Computed values

| Crystal | Symmetry | Functional | Remark | Enthalpy of mixing ΔH_mix from the P63mc end members GaN and GaAs [meV per atom] |
|---|---|---|---|---|
| Ga3As2N | Cmc2_1, #36 | rSCAN | doubtful: it includes the strain energy of another functional's geometry | 132.3 |